Task: estimate the PW91 result for rhombohedral Al$_4$Ti (R-3m).
Answer: density of states within about 0.2 eV of the Fermi level 0.583 states/eV per atom

Q: What does GGA-PBEsol give for orthorhombic As$_2$Ga$_2$ScTa (F222)?
A: The density of states within about 0.2 eV of the Fermi level is 0.398 states/eV per atom.

Task: estimate the GGA-PBEsol result for the orthorhombic ordered W$_{0.5}$Mo$_{0.5}$Si$_2$ (010) surface (Cmmm) (film 11.7 angstroms in thickness).
Answer: density of states within about 0.2 eV of the Fermi level 0.404 states/eV per atom

Task: estimate the GGA-PBEsol result for the cubic CdSe (110) surface (Fm-3m) (film 9.9 angstroms in thickness).
Answer: density of states within about 0.2 eV of the Fermi level 0.214 states/eV per atom

Q: What does RPBE give for orthorhombic AuIn$_4$ (Ccce)?
A: The density of states within about 0.2 eV of the Fermi level is 0.377 states/eV per atom.

Q: What does WC give for the monoclinic ordered TiSi$_{0.5}$Ge$_{0.5}$ (100) surface (C2/m) (film 8.7 angstroms in thickness)?
A: The density of states within about 0.2 eV of the Fermi level is 0.751 states/eV per atom.

Q: What does BLYP give for rhombohedral Co$_2$Fe$_3$ (R-3m)?
A: The density of states within about 0.2 eV of the Fermi level is 0.767 states/eV per atom, the spin polarisation near the Fermi level is -60.12 % and the largest spin moment on one atom is 2.630 μB.

Task: estimate the revPBE result for the orthorhombic GaPd$_2$Sb (100) surface (Pmn2$_1$) (film 5.6 angstroms in thickness).
Answer: density of states within about 0.2 eV of the Fermi level 0.538 states/eV per atom

Task: estimate the PW91 result for the (100) surface of WMoO4 (Cmmm) (7.0 Å film).
Answer: density of states within about 0.2 eV of the Fermi level 0.477 states/eV per atom

Task: estimate the r²SCAN result for the trigonal N$_2$NbTi (11-20) surface (P3m1) (film 6.4 angstroms in thickness).
Answer: density of states within about 0.2 eV of the Fermi level 0.533 states/eV per atom

Q: What does GGA-PBE give for a (110)-oriented surface of tetra-auricupride (AuCu) (film 8.0 angstroms in thickness)?
A: The density of states within about 0.2 eV of the Fermi level is 0.292 states/eV per atom.

Q: What does GGA-PBE give for the Heusler Ag$_2$InLi (110) surface (Fm-3m) (film 9.4 angstroms in thickness)?
A: The density of states within about 0.2 eV of the Fermi level is 0.334 states/eV per atom.

Q: What does r²SCAN give for the orthorhombic Si$_2$WZr (010) surface (Pmc2$_1$) (film 10.0 angstroms in thickness)?
A: The density of states within about 0.2 eV of the Fermi level is 0.479 states/eV per atom.

Q: What does LDA give for PtNiAl3 (P3m1)?
A: The density of states within about 0.2 eV of the Fermi level is 0.211 states/eV per atom.

Task: estimate the PBE+D3(BJ) result for a two-dimensional (2D) nanosheet of monoclinic HfSe$_2$Te$_2$Zr (C2/m) (2 monolayers).
Answer: density of states within about 0.2 eV of the Fermi level 0.180 states/eV per atom

Task: estimate the GGA-PBEsol result for the monoclinic TaW (010) surface (P2/m) (film 15.9 angstroms in thickness).
Answer: density of states within about 0.2 eV of the Fermi level 0.823 states/eV per atom